First-principles data

Q: What does r2SCAN give for Cu on the Mg site (site 2 of 2) in Cd$_{4}$Mg$_{2}$SeTe$_{5}$ (Pmm2) (1 in 4)?
A: The substitution energy E$_{sub}$ is 2.61 eV.

Task: estimate the PBEsol result for Pd substituting for Rh in V6RhPt (Pm-3) (1 in 4).
Answer: substitution energy E$_{sub}$ 0.73 eV

Q: What does r2SCAN give for Ag on the Mg site (6-fold site) in RhMg$_{4}$Ca (Pmma) (1 in 16)?
A: The substitution energy E$_{sub}$ is 0.12 eV.

Task: estimate the WC result for Au on the Ag site in Ag$_{2}$SiTe$_{3}$ (Cm) (1 in 12) (remark: doubtful: it includes the strain energy of another functional's geometry).
Answer: substitution energy E$_{sub}$ 0.37 eV

Q: What does PBEsol give for Ga on the W site in monoclinic WZnO$_{4}$ (1 in 4)?
A: The substitution energy E$_{sub}$ is 7.94 eV.

Task: estimate the MACE-MPA-0 (machine-learned potential) result for Ge on the Ga site in GaPtMg$_{2}$O$_{6}$ (R3) (1 in 4).
Answer: substitution energy E$_{sub}$ -0.50 eV

Q: What does rev-vdW-DF2 give for Pd on the Ga site in 2H beta-GaSe (1 in 16) (remark: doubtful)?
A: The substitution energy E$_{sub}$ is 1.70 eV.

Task: estimate the r2SCAN result for Se on the S site in TiCu$_{2}$AgS$_{4}$ (I-42m) (1 in 16).
Answer: substitution energy E$_{sub}$ 0.32 eV